Simulation summary

Formula & Symmetry & System & Theory & Computed band gap [eV] \\
\hline
tetragonal Ru$_2$TaTi & P4/mmm & (110) surface, 8.7 Å film & r2SCAN+rVV10 & 0.00 \\